PBEsol predicts that YNiBi [F-43m] (constrained to the YPtBi lattice) has a lowest zone-centre optic mode frequency (negative when imaginary) of 113.7 cm⁻¹.
PBEsol gives InGaAlAs3 [P3m1] (remark: doubtful: the gap is so narrow that the bands may be crossed or inverted) a calculated energy gap of 0.1 eV.
HSE06@PBE predicts that ordered In0.75Ga0.25Se [Pm] has a calculated energy gap of 1.1 eV.
PBE predicts that Sc3InN4 [Pmmm] (+1.5% shear strain between [100] and [010]) (remark: doubtful) has a relative permittivity εr (electronic contribution, averaged over directions) of 10.47 and an orientationally averaged refractive index in the long-wavelength limit of 3.236.